Within SevenNet-0 (machine-learned potential), MnCo (P4/mmm, No. 123) (remark: not the ground state) is found to have an E<sub>form</sub> of -0.02 eV/atom.